DFT results

Compound, Space group, Case, Functional, Remark, Result
monoclinic hafnium oxide, -, "pair made of an aluminum substitutional on hafnium and an yttrium substitutional on hafnium, charge -1, spin 1/2, about C1 symmetry, nucleus: Hf with 7 O at 2.07 to 2.21 Å, 3.17 Å from the atom with the most spin", hybrid DFT (HSE06), this charge is never the stable one, net spin on the atom (in its Voronoi cell) -0.005 electrons; net d spin on the atom (in its PAW sphere) -0.004 electrons
monoclinic ZrO2, P21/c, "Cl on O's site next to Nb on Zr's site, charge -1, spin 1/2, on the O site with 3 Zr at a mean 2.09 Å, about C1 symmetry, nucleus: Zr with 6 O at 2.03 to 2.26 Å and 1 Cl at 2.61 Å, 3.62 Å from the atom with the most spin", r²SCAN on HSE06 geometries, -, net spin on the atom (in its Voronoi cell) 0.001 electrons
4H-silicon carbide, -, "platinum interstitial defect, 4H polytype, charge +1, spin 1/2, about C1 symmetry, nucleus: Si with 3 C at 1.79 to 2.03 Å and 1 Pt at 2.14 Å, 2.95 Å from the atom with the most spin", PBEsol on HSE06 geometries, -, net spin on the atom (in its Voronoi cell) 0.016 electrons
Si (silicon), -, "pair made of a substitutional tellurium dopant and a substitutional zinc dopant, charge +1, spin 1/2, about Cs symmetry, nucleus: Si with 3 Si at 2.32 to 2.36 Å and 1 Zn at 2.39 Å, with the most spin, mean of 2 alike", r²SCAN on HSE06 geometries, probably depends on the cell's size, net spin on the atom (in its Voronoi cell) 0.110 electrons
ordered Hf0.5Zr0.5O2, Pc, "pair made of an yttrium substitutional on zirconium and a hydrogen interstitial defect, polar orthorhombic phase, Hf and Zr in alternate (001) planes, charge +1, spin 1/2, about C1 symmetry, nucleus: Hf with 7 O at 2.05 to 2.22 Å, 2.15 Å from the atom with the most spin", DD-PBE0 on HSE06 geometries, "a lower, rearranged state exists", net spin on the atom (in its Voronoi cell) -0.018 electrons
zincblende Si0.5Ge0.5, F-43m, "pair made of a tin substitutional on germanium and a vacant silicon site, an ordered alloy, charge -1, spin 1/2, about Cs symmetry, nucleus: Si with 3 Ge at 2.39 to 2.45 Å and 1 Sn at 2.73 Å, 4.25 Å from the atom with the most spin", hybrid DFT (HSE06), sensitive to the k-mesh, net spin on the atom (in its Voronoi cell) -0.032 electrons; net s spin on the atom (in its PAW sphere) -0.005 electrons; net p spin on the atom (in its PAW sphere) -0.010 electrons
AlN (aluminum nitride), -, "pair made of a carbon substitutional on nitrogen and a titanium substitutional on aluminum, charge +1, spin 1/2, about C3v symmetry, nucleus: C with 1 Ti at 1.97 Å and 3 Al at 1.98 Å, part of the defect and with the most spin", r²SCAN on HSE06 geometries, -, net spin on the atom (in its Voronoi cell) 0.589 electrons